orthorhombic copper aluminum oxide (CuAlO2) (Pna21) was studied in HSE06, where its min. optical phonon freq. at Γ (imag. as negative) equals 42.70 1/cm.
trigonal NiCu3Ag2 intermetallic (P-3m1) ([0001] axis strained uniaxially by +1%) was studied in PET-OMAD-S (machine-learned potential), where its min. optical phonon freq. at Γ (imag. as negative) equals 48.11 1/cm.